Simulation summary

1. Al2BPAs2 [P3m1], at a pressure of 12 GPa: SCAN+rVV10 calculated direct gap Eg,dir 0.955 eV
2. ordered InP0.4Sb0.6 [I-4m2]: r2SCAN meta-GGA (remark: doubtful: the gap is so narrow that the bands may be crossed or inverted) calculated direct gap Eg,dir 0.045 eV